amorphous InGaO_x (In/Ga = 1/1), In atom (bonded to 6 O; 2.53 Å from the defect) at interstitial H (charge +1; as a hydroxyl; nearest metals Ga at 2.4 Å, Ga at 2.5 Å, In at 2.5 Å, In at 2.6 Å and Ga at 3.1 Å); HSE06 on r²SCAN geometries (remark: such values missed their lab check, which had only other elements; a learned potential made the glass); quadrupole coupling C_Q of ¹¹⁵In -109 MHz
a-InGaZnO (In:Ga:Zn = 5:1:3), In atom (neighbours O at 2.11, 2.17, 2.17, 2.20 and 2.32 Å; H at 1.88 Å; nearest metal Ga at 3.11 Å; 1.88 Å from the defect) at interstitial H (charge -1; as H on metal; nearest metals In at 1.9 Å, In at 2.1 Å, Ga at 2.2 Å, Zn at 3.0 Å and Zn at 3.1 Å); DFT-r2SCAN (remark: such values missed their lab check, which had only other elements; a learned potential made the glass; usually not the lowest form at this charge); quadrupole coupling C_Q of ¹¹⁵In -187 MHz; field-gradient asymmetry η 0.42
amorphous InGaZnO4 (cooled at 270 K/ps), In atom (bonded to 6 O; 2.70 Å from the defect) at an O vacancy holding two H (charge +2; as one H on metal and a hydroxyl; the missing O was bonded to 1 In, 1 Ga and 2 Zn; nearest metals Ga at 1.8 Å, Zn at 2.1 Å, In at 2.3 Å, Zn at 2.5 Å and Zn at 3.3 Å); HSE06 on r²SCAN geometries (remark: such values missed their lab check, which had only other elements; a learned potential made the glass); quadrupole coupling C_Q of ¹¹⁵In 258 MHz
a-InGaZnO (In:Ga:Zn = 4:2:3), In atom (bonded to 5 O; 3.73 Å from the defect) at an O vacancy holding one H (charge +1; as H on metal; the missing O was bonded to 1 In, 1 Ga and 2 Zn; nearest metals Zn at 1.8 Å, Zn at 2.1 Å, In at 2.5 Å, Ga at 2.9 Å and Zn at 3.4 Å); LAK on r²SCAN geometries (remark: such values missed their lab check, which had only other elements; a learned potential made the glass); quadrupole coupling C_Q of ¹¹⁵In 203 MHz
amorphous In2O3, In atom (bonded to 5 O; 3.84 Å from the defect) at an O vacancy holding one H (charge +1; as H on metal; the missing O was bonded to 4 In; nearest metals In at 2.0 Å, In at 2.1 Å, In at 2.4 Å, In at 2.4 Å and In at 3.7 Å); HSE06 on r²SCAN geometries (remark: such values missed their lab check, which had only other elements; a learned potential made the glass); quadrupole coupling C_Q of ¹¹⁵In 193 MHz
a-InGaZnO (In:Ga:Zn = 3:1:1), In atom (bonded to 5 O; 3.93 Å from the defect) at an O vacancy (charge +2; the missing O was bonded to 2 In and 1 Ga; nearest metals Ga at 1.9 Å, In at 2.2 Å, In at 2.2 Å, In at 3.4 Å and In at 3.8 Å); DFT-r2SCAN (remark: such values missed their lab check, which had only other elements; a learned potential made the glass; includes a lasting rearrangement of the glass); quadrupole coupling C_Q of ¹¹⁵In -261 MHz; field-gradient asymmetry η 0.66
amorphous In-Zn oxide (In:Zn = 1:1), In atom (bonded to 6 O; 3.29 Å from the defect) at an O vacancy holding one H (charge +1; as H on metal; the missing O was bonded to 1 In and 3 Zn; nearest metals Zn at 1.7 Å, In at 2.2 Å, Zn at 2.4 Å, Zn at 2.5 Å and In at 3.3 Å); LAK on r²SCAN geometries (remark: such values missed their lab check, which had only other elements; a learned potential made the glass); quadrupole coupling C_Q of ¹¹⁵In 209 MHz
a-InGaZnO (In:Ga:Zn = 2:1:1), In atom (bonded to 5 O; 3.66 Å from the defect) at interstitial H (charge +1; as a hydroxyl; nearest metals Zn at 2.6 Å, In at 2.6 Å, In at 2.6 Å, Zn at 3.0 Å and Ga at 3.0 Å); HSE06 on r²SCAN geometries (remark: such values missed their lab check, which had only other elements; a learned potential made the glass); quadrupole coupling C_Q of ¹¹⁵In 169 MHz
amorphous In-Ga-Zn oxide (In:Ga:Zn = 3:1:2), In atom (bonded to 5 O at 2.12 to 2.18 Å), defect-free, quenched sample 7; DFT-r2SCAN (remark: such values missed their lab check, which had only other elements; a learned potential made the glass); quadrupole coupling C_Q of ¹¹⁵In 172 MHz; field-gradient asymmetry η 0.88
a-InGaZnO (In:Ga:Zn = 1:2:1), In atom (bonded to 6 O at 2.09 to 2.24 Å), melt-quench model no. 1, without defects; HSE06 on r²SCAN geometries (remark: such values missed their lab check, which had only other elements; a learned potential made the glass); quadrupole coupling C_Q of ¹¹⁵In 66 MHz
a-InGaZnO (In:Ga:Zn = 4:1:1), In atom (bonded to 5 O; 3.20 Å from the defect) at interstitial H (charge -1; as H on metal; nearest metals Zn at 1.6 Å, In at 1.8 Å, In at 3.0 Å, Ga at 3.2 Å and In at 3.2 Å); LAK on r²SCAN geometries (remark: such values missed their lab check, which had only other elements; a learned potential made the glass; usually not the lowest form at this charge; the sign means little, as η is near 1); quadrupole coupling C_Q of ¹¹⁵In 253 MHz
amorphous InZnO_x (In/Zn = 1/2), In atom (bonded to 5 O; 3.98 Å from the defect) at an O vacancy holding one H (charge -1; as H on metal; the missing O was bonded to 1 In and 3 Zn; nearest metals In at 1.9 Å, Zn at 1.9 Å, Zn at 2.3 Å, Zn at 2.4 Å and Zn at 3.6 Å); DFT-r2SCAN (remark: such values missed their lab check, which had only other elements; a learned potential made the glass; it may ionize in a larger cell; metals trap two of the electrons, and in HSE06 such forms are almost never as stable as charge +1); quadrupole coupling C_Q of ¹¹⁵In -181 MHz; field-gradient asymmetry η 0.85